Computed values

r²SCAN gives an O atom (bonded to 1 In and 2 Ga; 2.76 Å from the defect) at an O vacancy holding two H (charge 0; as two H on metals; the missing O was bonded to 1 In, 1 Ga and 1 Zn; nearest metals Zn at 2.1 Å, Ga at 2.2 Å, In at 2.6 Å, Ga at 2.8 Å and Zn at 3.1 Å) in amorphous mixed oxide of indium, gallium and zinc in the atomic proportions 1:4:1 (remark: such values missed their lab check; a learned potential made the glass) an oxygen-17 quadrupolar coupling C_Q of 5.16 MHz and an EFG asymmetry parameter η of 0.36.
transition-state theory with Eckart tunneling on PBE0-D3(BJ)//ωB97X-D3(BJ) predicts that the gas-phase insertion TaH3Cp2 + SiCl2 → TaH2(SiHCl2)Cp2 (remark: the same calculation in ωB97M-V missed its lab check on rates; overstated, as the saddle lies below the reactants; may be far slower at low pressure) has a log10 k at 100 °C (high-pressure limit, k in cm³ molecule⁻¹ s⁻¹) of -9.6, a log10 k at 200 °C (high-pressure limit, k in cm³ molecule⁻¹ s⁻¹) of -9.6, a log10 k at 300 °C (high-pressure limit, k in cm³ molecule⁻¹ s⁻¹) of -9.8 and a log10 k at 400 °C (high-pressure limit, k in cm³ molecule⁻¹ s⁻¹) of -10.4.
RPBE//rev-vdW-DF2 gives the SiF3CH3* fragmentation step giving CH3* + SiF3* on a Ti5Si3(0001) slab with an Si/Ti mixed termination (remark: the program warned about an electronic state) an activation barrier relative to the adsorbed reactant of 1.00 eV and an apparent activation barrier, referenced to the gas-phase reactant of 0.62 eV.
r²SCAN gives interstitial hydrogen close to the interface between SiO2 and GaN(1-100) (0.9 Å into the amorphous SiO2 from interface 2, bonded to 1 O at charge +1, bonded to 1 Si at charge -1) (remark: one site in one model; shallow levels aren't counted) a defect charge q stable over the whole GaN bandgap of 1 e.
optB88-vdW on rev-vdW-DF2 geometries gives an ordered monolayer of the phosphonic acid C6H6F9O3P (R-PO(OH)2 → RPO3H* + ½ H2, R = 1H,1H,2H,2H-perfluorohexyl) on bare Co(0001) substrate (remark: not checked against measurements; a small difference, which magnifies errors) a ΔE per added molecule (2.72 → 3.17 molecules/nm², ΔE < 0 favorable) of -3.9 eV and a ΔE per added molecule (3.17 → 3.81 molecules/nm², ΔE < 0 favorable) of -3.2 eV.
vdW-DF2 gives the Si2Cl6 adsorption complex on clean Ni(111) (coverage 1.20 per nm², intact) (remark: the same calculation in r2SCAN+rVV10 missed its lab check; at best metastable, as a reacted form is lower in r2SCAN+rVV10) an energy of adsorption, negative when adsorption is favorable of -0.52 eV.
GGA-PBEsol predicts that Au/Ti(0001) (single adatom, 3% biaxial tensile strain) has a distance to the closest Ti atom at the energetically most favorable site of 2.60 Å, a perpendicular height over the clean surface's highest atom, in the most favorable site of 1.88 Å and an absolute Hirshfeld spin moment of the adatom at its most stable site of 0.02 μB.
r2SCAN+rVV10 gives wurtzite GaN with Zn on 16.7% of the cation sites and Ti on 16.7% of the cation sites ((0001) film at 0% biaxial strain, one quasi-random Ga32Zn8Ti8N48 cell, lowest unconstrained path found for polarization reversal in 48 formula units) (remark: not checked against measurements) an energy barrier for polarization reversal of 99.1 meV per formula unit.
HSE predicts that Sn(La) in A-La2O3 (charge -2, spin 1/2, about C1 symmetry, nucleus: O with 5 La at 2.39 to 2.88 Å, 3.38 Å from the atom with the most spin) (remark: this charge is never the stable one) has a PAW-sphere p spin population of the atom of 0.012 electrons.
ωB97X-D3(BJ) predicts that the protolysis of Ti(CH3CH(CH3)O)4 by N2H4 in the gas phase, giving Ti(CH3CH(CH3)O)3(NH2NH) and CH3CH(CH3)OH has an entropy of the singlet transition state relative to the separated reactants at 298 K and 1 bar of -194.1 J/(mol K) and a change in zero-point energy on going from the free reactants to the singlet transition state of -5.4 kJ/mol.
GGA-PBEsol predicts that the isolated W adatom on Rh(111) at an A step (square microfacet) (remark: the same calculation in r2SCAN+rVV10 missed its lab check on metal adatoms; one such structure, met by chance) has an adsorption energy from the isolated gas-phase atom, surface-incorporated or rearranged configuration of -9.185 eV.
PBE0-D4//rev-vdW-DF2 predicts that solid Ti(iPr-amd)(C5Me5)(Et) (molecular crystal, space group P21/c, 8 formula units per primitive cell) (remark: the same calculation in rev-vdW-DF2 missed its lab check on differences between like compounds) has a static sublimation energy without vibrational contributions of 100.2 kJ/mol, a ΔH_subl at 298 K (est., static energy less 2RT) of 95.3 kJ/mol and a change in D4 dispersion energy on sublimation (static, gas minus crystal) of 118.1 kJ/mol.
RPBE ΔSCF on r2SCAN+rVV10 geometries predicts that a C atom (bonded to O and Co, and to 3 Ir of the surface) of intact adsorbed Co(CO)3(NO) on 0.25 ML O(fcc)/Ir(111)-(2×2) (coverage 0.98 per nm²) (remark: not checked against measurements; partly dissociated, with a bond stretched by over 18%; at best metastable, as a reacted form is lower) has a C 1s BE shift (adsorbate-free surface WF added, ref. C bound to O and Co in Co(CO)3(NO) gas) of -2.84 eV.
RPBE-D3//r2SCAN+rVV10 predicts that MoF6 adsorbed on the hydroxylated (010) surface of β-Ga2O3 bearing 5.8 terminal OH/nm² and 5.8 bridging OH/nm² (coverage 0.73 per nm², reacted: split into MoOF5 (with O from the surface, on Ga) and F (on Ga), 1 Mo-F bond opened) (remark: not checked against measurements; other products may be lower) has a reactive adsorption energy from the gas (negative if exothermic) of -0.86 eV.
transition-state theory with Eckart tunneling on ωB97M-V//ωB97X-D3(BJ) predicts that the protolytic elimination of HBr from WBr5 + HCOOH to form W(HCOO)Br4 in the gas phase (remark: this method missed its lab check on rates; strong spin-orbit coupling is left out) has a log10 k at 100 °C (high-pressure limit, k in cm³ molecule⁻¹ s⁻¹) of -15.2, a log10 k at 200 °C (high-pressure limit, k in cm³ molecule⁻¹ s⁻¹) of -15.0, a log10 k at 300 °C (high-pressure limit, k in cm³ molecule⁻¹ s⁻¹) of -14.9 and a log10 k at 400 °C (high-pressure limit, k in cm³ molecule⁻¹ s⁻¹) of -14.8.
HSE06 on r2SCAN geometries predicts that a Zn atom (bonded to 5 O; 2.46 Å from the defect) at an O vacancy holding two H (charge +2; as one H on metal and a hydroxyl; the missing O was bonded to 2 In and 1 Zn; nearest metals Zn at 1.8 Å, In at 2.2 Å, In at 2.5 Å, In at 3.4 Å and In at 3.4 Å) in non-crystalline In-Zn oxide of metal composition In:Zn = 5:1 (remark: such values missed their lab check; a learned potential made the glass) has a C_Q (e²qQ/h) of ⁶⁷Zn of -36.5 MHz.
HSE06 band edges on the r2SCAN+rVV10 line-up gives a monoclinic P21/c HfO2 (001) film sandwiched between short-circuited Ir(110) electrodes (8 cation planes thick, clamped to the polar phase's lattice, twofold axis a along the polar phase's long axis, fcc Ir strained to fit the film, abrupt single-domain model) (remark: this method missed its lab check) a mean of the top- and bottom-electrode barrier heights for electrons of 2.54 eV and a hole barrier height averaged over both interfaces of 3.22 eV.
transition-state theory on r2SCAN+rVV10 predicts that the reaction SiCl4 → SiCl3* + Cl* (dissociative adsorption) on bare anatase TiO2(101) (1.16 nm² cell) (remark: this method missed its lab check on barriers; a barrierless path may exist) has a log10 k for the surface reaction of the adsorbed reactant (k in s⁻¹, 400 °C) of 10.0.
PBEsol ΔSCF on r2SCAN+rVV10 geometries predicts that a C atom (in C2H6N; bonded to 3 H and N; one of 2 alike) of the adsorbed product of the step Zr(NMe2)4 → Zr(NMe2)3* + NMe2* on bare (10-10) facet of hexagonal wurtzite ZnO (coverage 0.75 per nm²) (remark: its lab check passed, but had no case like this; the product may have lower forms) has an EB(C 1s) (adsorbate-free surface E_vac = 0, calibrated to one experimental line) of 290.20 eV.
r²SCAN predicts that fluorine trapped by the titanium vacancy in AlTi2C (space group #194) (F next to 3 Ti, one Al atom moved from its own site to a site of Ti) has a lowest of the three local vibrational mode energies of F (host atoms fixed) of 34 meV, a F LVM energy (middle of 3 modes, fixed host) of 34 meV and a highest of the three localised-mode energies of fluorine (frozen host) of 44 meV.
r²SCAN gives F on N's site with added H near the interface of Al2O3 on GaN(0001) (4.7 Å into the GaN from interface 1, the Ga face, (0001), of GaN against Al2O3) (remark: one site in one model; not checked against measurements) a binding energy of H (positive for bound) referenced to the H interstitial 5.1 Å deep in GaN, EF at midgap of GaN of 0.43 eV and a binding energy (positive if bound) relative to interstitial H 5.1 Å into the GaN, Fermi level at the CBM of GaN of 1.84 eV.
r2SCAN ΔSCF predicts that an In atom (neighbours O at 2.10, 2.15, 2.18, 2.24 and 2.62 Å; H at 1.82 Å; nearest metal In at 3.26 Å; 1.82 Å from the defect) at an O vacancy holding one H (charge -1; as H on metal; the missing O was bonded to 1 In and 3 Zn; nearest metals Zn at 2.2 Å, Zn at 2.2 Å, Zn at 2.2 Å, In at 2.3 Å and Zn at 2.7 Å) in non-crystalline In-Zn oxide of metal composition In:Zn = 1:1 (remark: not checked against measurements; a learned potential made the glass; it may ionize in a larger cell; metals trap two of the electrons, and in HSE06 such forms are almost never as stable as charge +1; without the cell's charged background, about 0.2 eV higher per unit of positive charge) has an indium 3d core-level binding energy minus its mean value in the film without defects of -0.04 eV.
r2SCAN on HSE06 geometries predicts that C on Al's site next to Cl on O's site in alpha-Al2O3 (space group R-3c) (charge +1, spin 1/2, about C1 symmetry, nucleus: Cl with 3 Al at 2.13 to 2.27 Å and 1 C at 2.39 Å, part of the defect, 2.39 Å from the atom with the most spin) has a local spin population from Voronoi analysis of 0.052 electrons.
HSE gives C on Si's site next to Mg on Si's site in β-Si3N4 (space group P63/m) (charge -1, spin 1/2, about C1 symmetry, nucleus: N with 2 Si at 1.68 Å and 1 Mg at 1.97 Å, 2.59 Å from the atom with the most spin) an isotropic hyperfine parameter A_iso of ¹⁴N of 23.6 MHz, an axial part b of the ¹⁴N hyperfine interaction (A∥ = a_iso + 2b) of 13.0 MHz, an e²Qq/h (¹⁴N) of -1.94 MHz, an EFG asymmetry parameter η of 0.19, a local spin population from Voronoi analysis of 0.246 electrons and an integrated s spin density inside the atomic PAW sphere of 0.011 electrons.